Computed values

rev-vdW-DF2 gives the band of the antisymmetric Si-O stretch of OH bonded to Si (one mode per cell) at the reacting site before the step (O)2Hf(NEtMe)2* + H2O → (O)2Hf(NEtMe)(OH)* + HNEtMe (earlier: Hf(NEtMe)4 binds at O-H and loses NEtMe as HNEtMe, then the grafted group loses NEtMe as HNEtMe to another O-H) on amorphous SiO$_{2}$ with a surface OH density of 4.1 nm⁻² (cell area 1.5 nm²) (remark: such values missed their lab check in r2SCAN+rVV10; one small patch, and a learned potential made the glass) a harmonic wavenumber of 994 cm-1.
PBEsol at r2SCAN's lattice predicts that B on Mg's site in MgO (Fm-3m) (charge +1, C3v symmetry, local vibrational mode: the 2nd highest of 3, mostly of atoms other than the defect's B) (remark: its lab check passed, but had no case like this) has a harmonic wavenumber of 837 cm-1.
r2SCAN+rVV10 predicts that the band of the W-F stretch of F bonded to W (one mode per cell) at the reacting site before the step WF4* → WF3* + F* (earlier: WF6 dissociates at its bond to F, then the fragment gives F to the face) on clean Mo(110) (cell area 1.1 nm²) (remark: such values missed their lab check in r2SCAN+rVV10) has a harmonic wavenumber of 661 cm-1.
r2SCAN+rVV10 predicts that the band of the torsion of SH bonded to Zn (mixed with the torsion of SH2 bonded to Zn; one mode per cell) at the reacting site before the step S-H* + MoO2Cl2 → S-MoO2Cl* + HCl on H$_{2}$S/zb-ZnS(110) (one molecule per top-layer Zn, 1/3 dissociated into SH and H) (cell area 1.2 nm²) (remark: less sure, as it couples to atoms that were held) has a harmonic wavenumber of 424 cm-1 and a harmonic wavenumber with D in place of H of 302 cm-1.